When Mn on Ga's site next to interstitial H in wurtzite GaN (P63mc) (net spin 4 μB at charge +1 and 5 μB at charge 0) is calculated with HSE06 (remark: such barriers missed their lab check, and real ones can be far lower), the classical electron capture barrier at charge +1 from the configuration coordinate diagram is 0.64 eV, the electron capture barrier from Marcus theory (initial charge state +1) is 0.67 eV and the non-radiative hole-capture barrier by Marcus theory, starting from charge state 0 is 0.05 eV.
When a $\mathrm{N_{O}}$ center in tetragonal rutile SnO$_2$ (net spin 1 μB at charge +4 and 2 μB at charge +3, in a metastable form at charge +3) is calculated with HSE06 (remark: it has rearranged away from the named sites; the same atoms are lower as another defect; one charge is never the lowest (negative U); such barriers missed their lab check, and real ones can be far lower), the classical hole capture barrier at charge +3 from the configuration coordinate diagram is 0.41 eV.
We ran HSE06 on the $\mathrm{Ti_{Si}}$–$\mathrm{H_{i}}$ complex in β-Si$_3$N$_4$ (P6$_3$/m) (net spin 1 μB at charge -2 and 0 μB at charge -3, in a metastable form at charge -2) (remark: a lower electronic state was found; the pair isn't bound at some charges; such barriers missed their lab check, and real ones can be far lower) and found that its classical electron capture barrier at charge -2 from the configuration coordinate diagram is 0.14 eV and its electron capture barrier from Marcus theory (initial charge state -2) is 0.14 eV.
We ran DD-r2SCAN on a $\mathrm{N_{i}}$ center in bixbyite In$_2$O$_3$ (net spin 2 μB at charge +1 and 1 μB at charge 0) (remark: such barriers missed their lab check, and real ones can be far lower) and found that its classical electron capture barrier at charge +1 from the configuration coordinate diagram is 0.06 eV.
We ran HSE06 on O on C's site next to a vacancy of C in 4H-SiC (P63mc) (on the hexagonal site of C and the quasi-cubic site of C, net spin 0 μB at charge +2 and 1 μB at charge +1) (remark: from an extrapolated curve; such barriers missed their lab check, and real ones can be far lower) and found that its classical electron capture barrier at charge +2 from the configuration coordinate diagram is 0.70 eV.
We ran HISS on the $\mathrm{C_{O}}$–$\mathrm{Li_{i}}$ complex in quartz (SiO$_2$) (P3$_2$21) (net spin 2 μB at charge +1 and 1 μB at charge 0, in a metastable form at charge 0) (remark: the pair isn't bound at some charges; from an extrapolated curve; such barriers missed their lab check, and real ones can be far lower) and found that its classical electron capture barrier at charge +1 from the configuration coordinate diagram is 2.07 eV.
We ran HISS on the $\mathrm{Zr_{Ga}}$–$\mathrm{V_{Ga}}$ complex in monoclinic Ga$_2$O$_3$ (on the Ga site with 4 O neighbours at a mean 1.84 Å and the Ga site with 4 O neighbours at a mean 1.84 Å, net spin 2 μB at charge 0 and 1 μB at charge -1) (remark: it has rearranged away from the named sites; one charge is never the lowest (negative U); the host also self-traps holes; from an extrapolated curve; such barriers missed their lab check, and real ones can be far lower) and found that its classical hole capture barrier at charge -1 from the configuration coordinate diagram is 0.26 eV.
We ran r2SCAN on Zn on Si's site in diamond cubic Si (Fd-3m) (net spin 1 μB at charge -1 and 0 μB at charge -2) (remark: this level is far from its measurements; such barriers missed their lab check, and real ones can be far lower) and found that its classical electron capture barrier at charge -1 from the configuration coordinate diagram is 0.13 eV.